DFT results

According to r2SCAN+rVV10, TlIn2NpI6 [R3] has an E_f of -0.85 eV/atom.
According to r2SCAN meta-GGA, Na3TbBi2S6 [C2/m] has an E_f of -1.30 eV/atom.
According to r2SCAN+U, the barium cobalt neptunium oxide Ba2CoNpO6 [No. 225] has an average Bader volume of Ba of 22.3 Å^3, an average Bader volume of Co of 9.0 Å^3, an average Bader volume of Np of 13.4 Å^3 and an average Bader volume of O of 13.1 Å^3.
At the r2SCAN meta-GGA level, intermetallic Ca2InSn [No. 11] shows an imaginary part of the dielectric constant due to interband transitions at 3 eV of 13 and an imaginary part of the dielectric constant due to interband transitions at 5 eV of 6.7.